formula  space group  case  theory  result
BiSb3Te6  R3m, No. 160  +1% biaxial strain in the (0001) plane, other dimensions held  PBE+D3(BJ)  mean distance to the nearest neighbour 3.062 Å; shortest distance from Bi to its first shell of neighbours 3.071 Å; longest distance from Bi to its first shell of neighbours 3.246 Å
rock-salt CeS  -  on the lattice of LaS  DFT (PBEsol)  mean distance to the nearest neighbour 2.901 Å; mean distance from the Ce site to its 6 nearest neighbours 2.901 Å
WGeSi  I4mm, No. 107  -3% biaxial strain in the (001) plane, other dimensions held  DFT (PBEsol)  mean distance to the nearest neighbour 2.584 Å; shortest distance from W to its first shell of neighbours 2.570 Å; longest distance from W to its first shell of neighbours 2.724 Å
ordered Cd0.5Zn0.5O  P3m1, No. 156  on the lattice of HgZnO2  DFT (PBEsol)  mean distance to the nearest neighbour 2.041 Å; mean distance from the Cd site to its 4 nearest neighbours 2.199 Å
ordered CdS0.2Se0.4Te0.4  R3m, No. 160  +1% uniaxial strain along [0001], other dimensions held  DFT (PBE)  mean distance to the nearest neighbour 2.698 Å; shortest distance from Se to its first shell of neighbours 2.689 Å; longest distance from Se to its first shell of neighbours 2.722 Å
Co5Fe  P2/m, No. 10  +1.2% shear strain between [010] and [001]  DFT (PBEsol)  mean distance to the nearest neighbour 2.438 Å; shortest distance from Fe to its first shell of neighbours 2.458 Å; longest distance from Fe to its first shell of neighbours 2.493 Å
MoTiS4  P-6m2, No. 187  +1.5% shear strain between [11-20] and [1-100]  r2SCAN+D3(BJ)  mean distance to the nearest neighbour 2.408 Å; shortest distance from Mo to its first shell of neighbours 2.411 Å; longest distance from Mo to its first shell of neighbours 2.424 Å
clinopyroxene TiNaSi2O6  -  +1.5% uniaxial strain along [100], other dimensions held  DFT (PBE)  mean distance to the nearest neighbour 1.751 Å; shortest distance from Ti to its first shell of neighbours 2.001 Å; longest distance from Ti to its first shell of neighbours 2.133 Å
TaInBa2O6  P4/mmm, No. 123  -1.5% biaxial strain in the (110) plane, other dimensions held  DFT (PBEsol)  mean distance to the nearest neighbour 2.156 Å; shortest distance from Ba to its first shell of neighbours 2.794 Å; longest distance from Ba to its first shell of neighbours 3.028 Å
Nb2TaP3  Fdd2, No. 43  +1.5% shear strain between [010] and [001]  DFT (r2SCAN)  mean distance to the nearest neighbour 2.525 Å; shortest distance from P to its first shell of neighbours 2.524 Å; longest distance from P to its first shell of neighbours 2.546 Å
NiCo2Si6  I4/mmm, No. 139  +2% uniaxial strain along [100], other dimensions held  DFT (PBE)  mean distance to the nearest neighbour 2.325 Å; shortest distance from Si to its first shell of neighbours 2.309 Å; longest distance from Si to its first shell of neighbours 2.369 Å
Ga2InScO6  R3, No. 146  +1.5% shear strain between [1-100] and [11-20]  DFT (PBEsol)  mean distance to the nearest neighbour 1.968 Å; shortest distance from In to its first shell of neighbours 2.107 Å; longest distance from In to its first shell of neighbours 2.258 Å
Sn2Co3Se2  R-3m, No. 166  on the lattice of Co3Sn2S2  DFT (PBEsol)  mean distance to the nearest neighbour 2.340 Å; mean distance from the Se site to its 3 nearest neighbours 2.218 Å
AlY3O6  R3, No. 146  on the lattice of In3AlO6  DFT (PBEsol)  mean distance to the nearest neighbour 1.966 Å; mean distance from the Y site to its 6 nearest neighbours 2.225 Å
PbSiS4  P-4m2, No. 115  on the lattice of GeSiS4  PBE+D3(BJ)  mean distance to the nearest neighbour 2.310 Å; mean distance from the Pb site to its 4 nearest neighbours 2.454 Å
ordered W0.5Mo0.5SSe  -  atomically thin sheet, +2.25% biaxial strain in its plane  DFT (PBEsol)  mean distance to the nearest neighbour 2.449 Å; height between the outermost atoms 3.310 Å; shortest distance from W to its first shell of neighbours 2.415 Å; longest distance from W to its first shell of neighbours 2.535 Å